Simulation summary

a Si dangling bond (backed by three Si) with As in place of the Si near the interface of HfO2 on Si(001), 0.6 Å into the Si from interface 1, the upper (001) face of Si against HfO2 / HISS (remark: one site in one model; not checked against measurements) / passivation reaction energy (negative if exothermic) exchanging atoms with grey As and Si (Fermi level at mid-gap of Si) -1.47 eV